First-principles data

With r2SCAN on r2SCAN+rVV10 geometries, we obtain for a Br atom (bonded to B; accepting an H bond from O; one of 3 alike) of intact adsorbed BBr3 on α-cristobalite SiO2 (101) with silanol number αOH = 4.9 nm⁻² (single silanols) (θ = 0.61 nm⁻²) a Bader charge on Br in the ground state of -0.58 e, a q_Bader(Br) with the core hole (hole charge included) of 0.11 e, an increase in the adsorbate's Bader electron population with the core hole (an overestimate of the charge transfer) of 0.10 and a range of initial-state Br 3d5/2 core-level shifts among like atoms (max − min) of 0.35 eV.

With r2SCAN on r2SCAN+rVV10 geometries, we obtain for a Br atom (bonded to Ru of the surface) of reacted Br2 (split into 2 × Br (on Ru)) on ruthenium (0001) bearing a complete H adlayer in the fcc positions (θ = 0.99 nm⁻²) (remark: other products may be lower) a Bader charge on Br in the ground state of -0.41 e, a q_Bader(Br) with the core hole (hole charge included) of 0.04 e and an increase in the adsorbate's Bader electron population with the core hole (an overestimate of the charge transfer) of 0.61.

Calculations on a Br atom (bonded to H, and to 2 Mo of the surface) of intact adsorbed HBr on bare Mo(110) (coverage 0.89 per nm²) with r2SCAN on r2SCAN+rVV10 geometries (remark: at best metastable, as a reacted form is lower) yield a Bader charge on Br in the ground state of -0.21 e, a q_Bader(Br) with the core hole (hole charge included) of 0.08 e and an increase in the adsorbate's Bader electron population with the core hole (an overestimate of the charge transfer) of 0.78.

Calculations on a Br atom (in Br3Ti; bonded to Ti) of reacted TiBr4 (split into Br3Ti (on Si) and Br (on Si)) on pristine p(2×2)-reconstructed Si(100) with buckled dimers (θ = 0.85 nm⁻²) with r2SCAN on r2SCAN+rVV10 geometries (remark: other products may be lower) yield a Bader charge on Br in the ground state of -0.48 e.

Calculations on a Br atom (bonded to 3 Cu of the surface; one of 2 alike) of reacted GeBr4 (split into Br2Ge (on Cu) and 2 × Br (on Cu)) on clean Cu(111) (θ = 1.14 nm⁻²) with r2SCAN on r2SCAN+rVV10 geometries (remark: other products may be lower) yield a Bader charge on Br in the ground state of -0.45 e, a q_Bader(Br) with the core hole (hole charge included) of 0.03 e and an increase in the adsorbate's Bader electron population with the core hole (an overestimate of the charge transfer) of 0.65.